Si2CGe(11-20) surface (#160), 6.7-Å-thick slab by DFT-PBEsol -> γ_surf 0.74 J/m²
PtPdSi (#119), point defect Si(Pd)^{0}, 24 atoms per supercell by AM05 -> average DOS within approximately ±0.4 eV of the Fermi level 0.430 states/eV per atom
Mo3SeS2Te3, sheet by rSCAN (remark: doubtful) -> conduction band minimum below the vacuum level 3.58 eV
GaS, point defect S(Ga)^{0} in a sheet, 36 atoms per supercell by hybrid DFT (HSE06) (remark: doubtful) -> total magnetization of the cell 1 μB
perovskite YScO3 by DFT-PBEsol -> ΔEf -3.67 eV per atom
Si, point defect Si(i)^{0}, relative to the pure elements, supercell of 32 atoms by MACE-MPA-0 (machine-learned potential) -> formation energy 2.94 eV
Ti2MnB6 (#166) by MACE-MPA-0 (machine-learned potential) -> polycrystalline transverse sound velocity 6.731 km s⁻¹, θD from the mean sound velocity 1093 K
2H-CdI2 (#164), free-standing 2D crystal, 1 ML by PBEsol+D3(BJ) -> E_vac − E_VBM 6.14 eV
K2MnF4 (I4/mmm) by DFT-PBEsol -> largest on-site spin moment 4.126 μB [experimental value: ordered moment 4.54 μB (K2NiF4 type, single crystal, for Mn, 4.2 K, neutron scattering)]
BTaO4(110) surface (#141), 6.6-Å-thick slab by PET-OMAD-S (machine-learned potential) -> γ_surf 1.70 J/m²
ordered Hf0.5Ti0.5C (#166), point defect Vac(Hf)^{0}, relative to the pure elements, supercell of 28 atoms by PET-OMat-S (machine-learned potential) -> formation energy 8.60 eV
InAlN2 (R3m), (11-20) surface, 6.7 Å film by PBEsol+D3 -> E_vac − E_VBM 5.25 eV
KLaTi2O6 (P4/mmm), neutral Ti vacancy, 40-atom cell by DFT-PBE (remark: doubtful: the moment doesn't fit the electron count, so bands are partly filled on this k-mesh) -> total magnetization of the cell 2.875 μB, largest on-site spin moment 0.544 μB
KTlCl2(10-10) surface (#164), 3.7-Å-thick slab by DFT (LDA) -> E_vac − E_VBM 6.02 eV
TaMo (#65) by DFT-PBEsol -> a-axis lattice constant 3.199 Å, lattice parameter b 4.607 Å, unit-cell edge length c 4.443 Å
ordered Ga0.75In0.25N (#8) by DFT-PBEsol -> conduction-band effective mass 0.12 m_0
SnHfO4 (Cmmm), (100) surface, 10.2 Å film by DFT (r2SCAN) -> conduction band minimum below the vacuum level 5.87 eV
Sb2S3 (C2/m), Bi substituting for S (3-fold site), 1 in 18 by DFT (LDA) -> substitution energy 1.21 eV
antifluorite K2O, point defect Vac(K)^{0}, in the potassium-rich limit, using a cell of 48 atoms by r²SCAN+D4 -> formation energy 1.97 eV
HfZrNbTe6, point defect I(Te) (next to 1 Hf and 2 Zr) in a sheet, substitution level 1/18 by DFT-PBEsol -> a-axis lattice constant 3.790 Å, lattice parameter b 19.67 Å, distance between the outermost atomic planes 3.711 Å, mean dopant-site bond length (CN = 3) 2.950 Å, relative variation of the area per atom 0.309 %
ordered Si0.5Ge0.25Sn0.25 (#25), point defect Vac(Si)^{0} (next to 2 Si and 2 Sn), 32-atom simulation cell, +2% equibiaxial strain parallel to (001), a {001} plane of the underlying tetragonal lattice by DFT-PBE -> calculated energy of the lowest unoccupied state relative to the highest occupied state 0.000 eV
SnGeSiN4 (Pm), C substituting for N (site 8 of 8), 6.25% C by DFT-PBEsol -> a-axis lattice constant 8.040 Å, lattice parameter b 3.146 Å, unit-cell edge length c 8.120 Å, mean dopant-site bond length (CN = 3) 1.913 Å, lattice volume change on a per-atom basis 1.381 %
VTaO4(100) surface (#119), 3.9-Å-thick slab by DFT-PBEsol -> γ_surf 0.75 J/m²
CoCuSi2(010) surface (#26), 17.0-Å-thick slab by DFT-PBEsol -> average DOS within approximately ±0.2 eV of the Fermi level 0.428 states/eV per atom
WMoS4 (Pmma), In substituting for Mo, 1 in 4 by optB88-vdW (remark: doubtful: it includes the strain energy of another functional's geometry) -> substitution energy 5.46 eV
PdZnAl4 (#166) by PET-MAD-S 1.6 (machine-learned potential) -> Hill shear modulus 51.50 GPa, VRH-averaged elastic modulus E 130.9 GPa, second-order elastic constant C11 163.4 GPa, second-order elastic constant C12 62.07 GPa, second-order elastic constant C13 52.23 GPa, second-order elastic constant C33 197.6 GPa
LiNbO3, (0001) surface slab, about 9 Å thick, with hydrogen in place of the outermost lithium by DFT-PBE -> E_vac − E_VBM 7.86 eV
ordered FeS0.5Se0.5 (#99), free-standing 2D crystal, 2-layer by rev-vdW-DF2 (remark: doubtful) -> work function 4.57 eV
BaSrTiSnO6 (Pmmm) by rigid-ion Morse (force field) -> bulk modulus K 160 GPa
AlB2-type ScB2(11-20) surface, 7.8-Å-thick slab by AM05 (remark: doubtful: it includes the strain energy of another functional's geometry) -> γ_surf 3.39 J/m²
eta-AuSn4(110) surface (#68), 8.6-Å-thick slab by SevenNet-0 (machine-learned potential) -> γ_surf 0.22 J/m²
TaNbP2 (Imm2) by DFT-PBE -> softest optical mode frequency at q = 0 (negative if unstable) 157.3 cm-1